| compound | system | method | remark | result |
|---|---|---|---|---|
| bare (0001) β-Si3N4 | C atom (bonded to O and Mo, and to N of the surface; one of 2 alike) of intact adsorbed Mo(CO)6, adsorbed at a surface density of 0.67 × 10¹⁴ per cm² | r2SCAN on r2SCAN+rVV10 geometries | the surface is metastable, as it has a lower form; at best metastable, as a reacted form is lower; less sure, as electrons probably drifted into a level that the hole pulls down | Bader charge on core-ionised C, counting the hole's positive charge 0.01 e; Bader electrons gained by the adsorbate upon core-hole creation (overestimates the charge transfer) 1.04 |
| Ru(0001), with a quarter layer of O in hcp hollows (2×2) | C atom (bonded to H and 2 C, and to Ru of the surface; one of 2 alike) of intact adsorbed Pt(MeCp)Me3, coverage 0.99 per nm² | r2SCAN on r2SCAN+rVV10 geometries | partly dissociated, with a bond stretched by over 18% | ground-state partial charge on C from Bader analysis -0.11 e; Bader charge on core-ionised C, counting the hole's positive charge -1.19 e; Bader electrons gained by the adsorbate upon core-hole creation (overestimates the charge transfer) 0.85; CLS_max − CLS_min for C 1s over like atoms (initial state) 0.10 eV |
| surface-hydroxylated m-HfO2(-111) (2.3 OH_t and 2.3 OH_br per nm²) | C atom (bonded to 3 H and N; one of 4 alike) of intact adsorbed W(NtBu)2(NMe2)2, adsorbed at a surface density of 0.57 × 10¹⁴ per cm² | r2SCAN on r2SCAN+rVV10 geometries | at best metastable, as a reacted form is lower | ground-state partial charge on C from Bader analysis 0.33 e; Bader charge on core-ionised C, counting the hole's positive charge -0.78 e; Bader electrons gained by the adsorbate upon core-hole creation (overestimates the charge transfer) 0.14; CLS_max − CLS_min for C 1s over like atoms (initial state) 0.28 eV |
| low-cristobalite SiO2 (101) facet carrying trimethylsilyloxy groups at 2.4/nm² and OH at 2.4/nm² | C atom (in C5H5F3O2; bonded to O and 2 C, and to C of the surface) of reacted trifluoroacetylacetone (enol) (turned into C6H8F3O2 (with CH3 from the slab, on Si)), adsorbed at a surface density of 0.61 × 10¹⁴ per cm² | r2SCAN on r2SCAN+rVV10 geometries | one of several forms of this termination; other products may be lower | ground-state partial charge on C from Bader analysis 0.53 e; Bader charge on core-ionised C, counting the hole's positive charge -0.51 e; Bader electrons gained by the adsorbate upon core-hole creation (overestimates the charge transfer) 0.58 |
| bare hexagonal La2O3(0001) | C atom (bonded to O and 2 C, and to O of the surface) of intact adsorbed acetylacetone (enol), coverage 0.83 per nm² | r2SCAN on r2SCAN+rVV10 geometries | at best metastable, as a reacted form is lower | ground-state partial charge on C from Bader analysis 1.01 e |
| fully oxygen-covered TiN(111), with the O adatoms extending the N sublattice and a third of them carrying H | C atom (in a molecule with no bond to the surface; bonded to 3 H and O) of intact adsorbed MeOH, adsorbed at a surface density of 1.08 × 10¹⁴ per cm² | r2SCAN on r2SCAN+rVV10 geometries | an idealized termination | ground-state partial charge on C from Bader analysis 0.60 e |
| pristine molybdenum (110) substrate | C atom (bonded to N and 3 C; one of 2 alike) of intact adsorbed SiH2(NHtBu)2, adsorbed at a surface density of 0.65 × 10¹⁴ per cm² | r2SCAN on r2SCAN+rVV10 geometries | at best metastable, as a reacted form is lower | ground-state partial charge on C from Bader analysis 0.38 e; Bader charge on core-ionised C, counting the hole's positive charge -0.70 e; Bader electrons gained by the adsorbate upon core-hole creation (overestimates the charge transfer) 0.51 |
| pristine iridium (111) substrate | C atom (bonded to H and 2 C, and to Ir of the surface; one of 4 alike) of intact adsorbed CoCp2, adsorbed at a surface density of 0.98 × 10¹⁴ per cm² | r2SCAN on r2SCAN+rVV10 geometries | partly dissociated, with a bond stretched by over 18%; may be in another magnetic state | ground-state partial charge on C from Bader analysis -0.07 e; Bader charge on core-ionised C, counting the hole's positive charge -1.04 e; Bader electrons gained by the adsorbate upon core-hole creation (overestimates the charge transfer) 0.95; CLS_max − CLS_min for C 1s over like atoms (initial state) 0.66 eV |
| pristine palladium (111) substrate | C atom (in C6H18N3Si; bonded to 3 H and N; 4.7 Å above the adsorbate-free surface's top heavy atom; one of 5 alike) of reacted SiH(NMe2)3 (split into C6H18N3Si (on Pd) and H (on Pd)), adsorbed at a surface density of 0.95 × 10¹⁴ per cm² | r2SCAN on r2SCAN+rVV10 geometries | other products may be lower | ground-state partial charge on C from Bader analysis 0.39 e; CLS_max − CLS_min for C 1s over like atoms (initial state) 0.12 eV |
| zinc-blende gallium arsenide | Sn-on-Ga substitution adjacent to a C-on-As substitution (Sn_Ga–C_As), charge 0, atom: C with 3 Ga at 2.06 Å and 1 Sn at 2.21 Å, part of the defect | r2SCAN meta-GGA | - | ground-state q_Bader(C) -1.25 e |
| bare In0.5Ga0.5As(110) | C atom (bonded to H and 2 C; one of 5 alike) of intact adsorbed aniline, coverage 0.69 per nm² | r2SCAN on r2SCAN+rVV10 geometries | the alloy is an ordered stand-in | ground-state partial charge on C from Bader analysis -0.12 e; Bader charge on core-ionised C, counting the hole's positive charge -1.29 e; Bader electrons gained by the adsorbate upon core-hole creation (overestimates the charge transfer) 0.23; CLS_max − CLS_min for C 1s over like atoms (initial state) 0.23 eV |
| fluorinated anatase TiO2 (101), terminal F density 5.2 nm⁻², bridging F density 5.2 nm⁻² | C atom (bonded to H, O and 2 C) of intact adsorbed iPrOH, adsorbed at a surface density of 0.86 × 10¹⁴ per cm² | r2SCAN on r2SCAN+rVV10 geometries | - | ground-state partial charge on C from Bader analysis 0.39 e; Bader charge on core-ionised C, counting the hole's positive charge -0.60 e; Bader electrons gained by the adsorbate upon core-hole creation (overestimates the charge transfer) 0.14 |
| hydroxylated wurtzite ZnO(0001), with 5.6 bridging OH per nm² | C atom (in C9H17N2Zr; bonded to 3 H and N; one of 4 alike) of the adsorbed product of the step O-H* + ZrCp(NMe2)3 → O-Zr(C5H5)(NMe2)2* + HNMe2, coverage 0.92 per nm² | r2SCAN on r2SCAN+rVV10 geometries | the slab has an unscreened polarization field; the product may have lower forms | ground-state partial charge on C from Bader analysis 0.28 e; Bader charge on core-ionised C, counting the hole's positive charge -0.80 e; Bader electrons gained by the adsorbate upon core-hole creation (overestimates the charge transfer) 0.16; CLS_max − CLS_min for C 1s over like atoms (initial state) 0.39 eV |
| bare Ge(100), with buckled dimers (p(2×2)) | C atom (bonded to H, N and C; C-N 1.34 Å, C-C 1.41 Å) of intact adsorbed pyrrole, coverage 0.78 per nm² | r2SCAN on r2SCAN+rVV10 geometries | - | ground-state partial charge on C from Bader analysis 0.39 e |
| bare Pt(111) | C atom (bonded to 3 H and N; one of 8 alike) of intact adsorbed Hf(NMe2)4, coverage 0.94 per nm² | r2SCAN on r2SCAN+rVV10 geometries | - | ground-state partial charge on C from Bader analysis 0.33 e; Bader charge on core-ionised C, counting the hole's positive charge -0.80 e; Bader electrons gained by the adsorbate upon core-hole creation (overestimates the charge transfer) 0.56; CLS_max − CLS_min for C 1s over like atoms (initial state) 0.38 eV |
| pristine copper (111) substrate | C atom (bonded to 3 H and O; one of 4 alike) of intact adsorbed Sn(OMe)4, adsorbed at a surface density of 1.14 × 10¹⁴ per cm² | r2SCAN on r2SCAN+rVV10 geometries | partly dissociated, with a bond stretched by over 18%; the hole is probably overscreened in this small cell; a charge-transfer final state, so the main line may lie higher | Bader charge on core-ionised C, counting the hole's positive charge -0.60 e; Bader electrons gained by the adsorbate upon core-hole creation (overestimates the charge transfer) 0.64 |